Computed values

Crystal	Space group	Theory	Remark	Formation energy referenced to the Cmmm phases of SrCa3S4 and SrCa3Te4 [meV atom⁻¹]
orthorhombic ordered Sr0.25Ca0.75Te0.75S0.25	Amm2	HSE06	doubtful: it includes the strain energy of another functional's geometry	43.70